According to TM, GeInTe3 [R-3] (remark: doubtful: it includes the strain energy of another functional's geometry) has a formation energy of -0.22 eV per atom.
According to PBEsol, Ti2N2Se [P-3m1] has an elastic constant C33 of 249.2 GPa, an elastic constant C44 of 84.19 GPa, a Poisson's ratio (Hill average) of 0.309, a longitudinal speed of sound in a polycrystal of 6.964 km/s, a transverse speed of sound in a polycrystal of 3.662 km/s and an elastic Debye temperature of 524.4 K.
According to r2SCAN, Cu3Ge4O12Sr [Im-3] ((001) in-plane biaxial strain of +2%) has a volume of 9.9 Å³ per atom.
At the r2SCAN level, Pb3Hg3S2Te4 [P4mm] shows a formation energy of -0.25 eV per atom.
At the r2SCAN level, Rb2CdSnTe4 [I-42m] (remark: without LO-TO splitting) shows a highest zone-center phonon of 191 cm⁻¹.
According to ωB97X, calcium scandate [Pnma] (P = 5 GPa) has a computed band gap of 10.48 eV.
According to AM05, Ba3MgTa2O9 [P-3m1] (remark: doubtful) has a hole mass (harmonic mean over directions) of 1.274 m_e.
At the PBEsol level, BiBrCaSe2 [C2/m] ((001) in-plane biaxial strain of +1.5%) shows a volume of 30.0 Å³ per atom.
According to PET-OMat-S (machine-learned potential), ReNiSn [F-43m] has a lowest optical phonon at the zone centre (negative if imaginary) of 141.2 cm⁻¹.
Experimentally, unstrained MgGeP2 (sphalerite, F-43m) has a band gap of 2.0 eV. According to HSE06, chalcopyrite magnesium germanium phosphide ((001) in-plane biaxial strain of +2%) has a computed band gap of 1.93 eV.
At the optB88-vdW level, Y5ScNi2Zn4 [C2/m] (+2% biaxial strain in the (001) plane) shows a density of states within about 0.4 eV of the Fermi level of 0.749 states/eV per atom.
According to PBEsol, tetragonal calcium titanate perovskite (+0.75% uniaxial deformation along [110]) has an energy relative to the unstrained cell of 0.526 meV/atom and a uniaxial stress, positive in tension of 2.105 GPa.
At the PBEsol level, Mn3Si4 [I4/mmm] (spins ferromagnetic) (remark: doubtful) shows a largest spin moment on one atom of 0.294 μB.
At the rev-vdW-DF2 level, gallium(III) selenide [Pnma] (keeping the Sb2Se3 lattice) shows a median energy of the optical transitions of 3.581 eV.
According to HSE06, GaSb2Se [C2/m] (P-1 symmetry prior to optimization) (remark: doubtful: it includes the strain energy of another functional's geometry) has an energy relative to the C2/m structure of 10.60 meV/atom.
According to PET-MAD-S 1.6 (machine-learned potential), HfPSiZr [P-6m2] has a bulk modulus of 129 GPa.